DFT results

uranium tin fluoride (USn$_2$F$_8$) in C2/m, monoclinic; r²SCAN+rVV10; magnetic moment at the U site: 1.65 μ_B
Eu$_2$Mn$_5$Al$_{12}$ intermetallic in R$\bar{3}$m, rhombohedral; r²SCAN; magnetic moment at the Eu site: 6.79 μ_B
Cs2CaPuI6 in Fm-3m; r²SCAN+U; magnetic moment at the Pu site: 5.65 μ_B
Sr$_3$RhPd intermetallic in P2$_1$/c, monoclinic; r²SCAN; magnetic moment at the Rh site: 0.09 μ_B